Simulation summary

When the reaction Ru(tmm)(CO)3 → Ru(tmm)(CO)2* + CO (Ru(tmm)(CO)3 = tricarbonyl(trimethylenemethane)ruthenium) on amorphous SiO2 surface with a Si-CH3 density of 4.1 nm⁻² (surface cell area 1.45 nm², p = 10 Pa) is calculated with transition-state theory on HSE06-D3(BJ)//r2SCAN+rVV10 (remark: not checked against measurements; may include the release of crowding strain; one patch of a glass that a learned potential made; the slab may have a lower form), the Arrhenius activation energy for desorption of the gaseous product at 250 °C is 0.17 eV and the decadic logarithm of the rate constant for release of the gaseous product from the surface in s⁻¹ at 250 °C is 11.9.